Ca4MgAu in F-43m by r2SCAN → bulk modulus K 29 GPa
Sc8As4Se3 in C2/m by r2SCAN → bulk modulus K 82 GPa
Pd6Sn2Sb in P-62m by r2SCAN → bulk modulus K 139 GPa
La2YHfAs4 in P2/m by r2SCAN+rVV10 → bulk modulus K 89 GPa
Ba4Bi2O in I4/mmm by r2SCAN+rVV10 → bulk modulus K 37 GPa
ZrPd8 in I4/mmm by r2SCAN → bulk modulus K 182 GPa
Ca3Pt7Al2 in R-3m by r2SCAN → bulk modulus K 141 GPa
CsPrCdSe3 in Cmcm by r2SCAN+rVV10 → bulk modulus K 25 GPa
RbVO3 in Pbcm by r2SCAN → bulk modulus K 29 GPa [measured: bulk modulus 42.9 GPa (single crystal, isothermal, linear P-V fit, single-crystal XRD)]
In2Ta2NbS6 in R32 by r2SCAN → bulk modulus K 33 GPa
Na2TlSbCl6 in R3 by r2SCAN+rVV10 → bulk modulus K 20 GPa
C17H13AgClN3O4S in P-1 by r2SCAN+rVV10 → bulk modulus K 24 GPa